compound  space group  theory  result
CuFeRh$_{2}$O$_{5}$  P-6m2  r2SCAN+U+rVV10  energy gain of the lowest magnetic state found (collinear or noncollinear) over the trial's own order 19.6 meV per magnetic atom; non-collinear energy gain ΔE at fixed cell and atomic positions 24.3 meV per magnetic atom; angle between the closest noncollinear magnetic moments 120 °; energy lowering from the most stable collinear to a non-collinear spin structure 19.6 meV per magnetic atom; E(lowest coplanar or collinear) − E(noncoplanar) 0.0 meV per magnetic atom; μ₀M (noncollinearity allowed) 0.00 T
In$_{2}$IrO$_{6}$  P4$_{2}$/mnm  r²SCAN  energy gain of the lowest magnetic state found (collinear or noncollinear) over the trial's own order 0.0 meV per magnetic atom; non-collinear energy gain ΔE at fixed cell and atomic positions 0.0 meV per magnetic atom; energy lowering from the most stable collinear to a non-collinear spin structure 0.0 meV per magnetic atom; E(lowest coplanar or collinear) − E(noncoplanar) 0.0 meV per magnetic atom; stabilization energy of the lowest collinear or noncollinear state relative to the ferromagnet 18 meV per magnetic atom; μ₀M (noncollinearity allowed) 0.00 T
NaLi$_{2}$MnAl$_{3}$O$_{7}$  R3m  r2SCAN+U  energy gain of the lowest magnetic state found (collinear or noncollinear) over the trial's own order 38.3 meV per magnetic atom; non-collinear energy gain ΔE at fixed cell and atomic positions 59.1 meV per magnetic atom; angle between the closest noncollinear magnetic moments 120 °; energy lowering from the most stable collinear to a non-collinear spin structure 38.3 meV per magnetic atom; E(lowest coplanar or collinear) − E(noncoplanar) 0.0 meV per magnetic atom; stabilization energy of the lowest collinear or noncollinear state relative to the ferromagnet 450 meV per magnetic atom
Mn7Ti4O18  P3  r2SCAN+U  energy gain of the lowest magnetic state found (collinear or noncollinear) over the trial's own order 5.9 meV per magnetic atom; non-collinear energy gain ΔE at fixed cell and atomic positions 7.8 meV per magnetic atom; energy lowering from the most stable collinear to a non-collinear spin structure 5.9 meV per magnetic atom; E(lowest coplanar or collinear) − E(noncoplanar) 0.0 meV per magnetic atom; stabilization energy of the lowest collinear or noncollinear state relative to the ferromagnet 73 meV per magnetic atom